Calculated properties

GGA-PBEsol gives the Al contact to GaP(110) through As-capped 2-atomic-layer Si a log10 of the mid-gap state density of 13.50 per eV and cm² and a work of separation of 1.31 J m⁻².
GGA-PBEsol gives Rh/Si(2 ML)/GaP(110) a log10 of the mid-gap state density of 13.65 per eV and cm² and a work of separation of 2.81 J m⁻².
GGA-PBEsol predicts that Ti on 3-plane MgS on Si(110) has a log10 of the mid-gap state density of 12.85 per eV and cm² and a work of separation of 1.45 J m⁻².
GGA-PBEsol predicts that the Ca/GaP(110) interface with an interlayer of 3 atomic layers of MgS has a log10 of the mid-gap state density of 12.44 per eV and cm², a work of separation of 1.45 J m⁻² and a FLP factor S of 0.37.
GGA-PBEsol gives Ti on 3-plane ZnS on GaP(110) a log10 of the mid-gap state density of 13.10 per eV and cm², a work of separation of 1.18 J m⁻² and a FLP factor S of 0.30.
GGA-PBEsol gives the Ag contact to GaP(110) through H-capped 1-atomic-layer Si a log10 of the mid-gap state density of 13.60 per eV and cm² and a work of separation of 0.282 J m⁻².
GGA-PBEsol gives the Au/InP(110) interface with an interlayer of 1 atomic layers of MgS a log10 of the mid-gap state density of 13.57 per eV and cm².